formula	space group	system	method	remark	result
zinc-blende GaP	F-43m	Re on Ga's site, in its lowest form at each charge	r2SCAN	not checked against measurements	Ω_rel for q = -1 with EF at the valence-band maximum -1.8 Å³; V_rel (q = -1, EF = CBM) 1.3 Å³; dΔE_f/dε for (001) in-plane biaxial strain (positive in tension), q = -1, εF = 0 at the VBM 11 meV/%; dE_f/dε for uniaxial stress ∥ [110] (ε > 0 in tension, q = -1, EF = E_VBM, min. over orientations) -7 meV/%; formation energy change per unit tensile strain under [110] uniaxial stress, highest value over orientations, q = -1, EF at the valence band maximum 18 meV/%
wurtzite GaN	-	F(i)-Sn(Ga) associate, lowest formation energy configuration for each q	HSE06	not checked against measurements	Ω_rel for q = +1 with EF at the valence-band maximum 17.2 Å³; V_rel (q = +1, EF = CBM) 23.3 Å³; dΔE_f/dε for (001) in-plane biaxial strain (positive in tension), q = +1, εF = 0 at the VBM -259 meV/%; dE_f/dε for uniaxial stress ∥ [100] (ε > 0 in tension, q = +1, EF = E_VBM, min. over orientations) -103 meV/%; formation energy change per unit tensile strain under [100] uniaxial stress, highest value over orientations, q = +1, EF at the valence band maximum -80 meV/%